crystal & space group & system & measured & theory & remark & result \\
\hline
LiVO2 & I41/amd & - & LiVO2 (R-3m): density = 4.4 g/cm³ & r2SCAN+U & - & volumetric mass density 4.25 g cm⁻³; signed distance to the hull of all other phases (positive above) 20 meV atom⁻¹ \\
Au$_7$Pt$_2$Na$_{11}$ & Cm & - & - & r2SCAN & - & E$_f$ -0.31 eV atom⁻¹ \\
MnF$_4$ & I4/mmm & - & - & PBE & - & volume 14.6 Å³/atom \\
Ca$_2$SbSeI$_5$ & C2/m & - & - & r2SCAN+rVV10 & - & magnetization M 0.00 Bohr magnetons per atom \\
Cu$_2$BaAs$_2$ & I4/mmm & - & - & PBEsol & - & computed bandgap energy 0.00 eV \\
LiAuF6 & R-3 & start: r²SCAN & - & G0W0 from r2SCAN & - & minimum direct gap from r²SCAN-based G₀W₀ 6.01 eV; minimum direct gap minus fundamental gap from G0W0 on top of r2SCAN 0.02 eV \\
YCu & Pm-3m & (111) surface & - & r2SCAN & - & work function 2.91 eV \\
α-PbO2-type MnF$_2$ & - & - & density = 3.99 g/cm³ (orthorhombic high-pressure phase (II), X-ray density, X-ray diffraction) & r2SCAN+U & - & volumetric mass density 3.98 g cm⁻³ \\
RbOH & Cmc2$_1$ & - & - & r2SCAN & - & modulus of elasticity in shear 13 GPa; Young's modulus E 33 GPa \\
ordered Hf$_{0.75}$Zr$_{0.25}$O$_2$ & P1 & - & - & r2SCAN & - & volume 11.6 Å³/atom \\
Y2CI2 & R-3m & - & - & r2SCAN+rVV10 & - & volumetric mass density 5.47 g cm⁻³; signed distance to the hull of all other phases (positive above) -12 meV atom⁻¹; cohesive energy (E$_{coh}$) 5.07 eV atom⁻¹ \\
Ni$_3$Ca$_2$O$_6$ & C2/m & - & - & r2SCAN & - & volume 11.0 Å³/atom \\
NpNaCs$_2$Cl$_6$ & Fm$\bar{3}$m & - & - & r2SCAN+rVV10 & the magnetic order is undecided & magnetization M 0.40 Bohr magnetons per atom \\
NbAg$_2$KSe$_4$ & Ama2 & - & - & r2SCAN+rVV10 & - & E$_f$ -0.73 eV atom⁻¹ \\
Cr$_2$Sr$_6$Li$_2$ON$_8$ & P$\bar{1}$ & - & - & r2SCAN & - & E$_f$ -1.24 eV atom⁻¹ \\
HgCsCl$_3$ & I4/mcm & - & - & r2SCAN & - & volumetric mass density 4.66 g cm⁻³; signed distance to the hull of all other phases (positive above) 7 meV atom⁻¹; cohesive energy (E$_{coh}$) 2.44 eV atom⁻¹ \\